Computed values

Compound & System & Theory & Remark & Electronic reaction energy [eV] & Reaction free energy with each gas at 1 bar (200 °C) [eV] & Reaction free energy with each gas at 1 bar (300 °C) [eV] & Reaction free energy with each gas at 1 bar (400 °C) [eV] \\
\hline
reaction Ni(acac)2(g) + 2 SiH2I2(g) → NiSi2(s) + 3 C2H2(g) + 4 CO(g) + 4 H2(g) + 4 HI(g) & acac: acetylacetonate & rev-vdW-DF2 & this method missed its lab check, putting depositions too far uphill & 14.60 & 4.90 & 3.20 & 1.50 \\